polar o-phase (Pca21) ZrO2 (111) film with 3 layers of metal ions and vacuum on both sides, polar axis: c, supercell: 1×2, negative-to-positive face transfer: 1 O²⁻ per 92 Å²; r2SCAN+rVV10 (remark: not checked against measurements); layer-resolved ECoN, cation layer 1 from the positive (P+) polar surface 5.5; layer-resolved ECoN, cation layer 2 from the positive (P+) polar surface 6.5; layer-resolved ECoN, cation layer 3 from the positive (P+) polar surface 5.6